{"compound": "monoclinic HfO2", "space_group": "#14", "system": "F_{O}-Lu_{Hf}, charge +1, spin 1/2, on the O site with 3 Hf at a mean 2.08 Å, about C1 symmetry, nucleus: Hf with 7 O at 2.04 to 2.26 Å, 3.51 Å from the atom with the most spin", "method": "PBEsol on HSE06 geometries", "remark": "the isotropic part lacks core polarization", "isotropic hyperfine coupling constant of ¹⁷⁷Hf [MHz]": -4.96, "dipolar ¹⁷⁷Hf hyperfine coupling constant T (A∥ = a_iso + 2T) [MHz]": -0.05}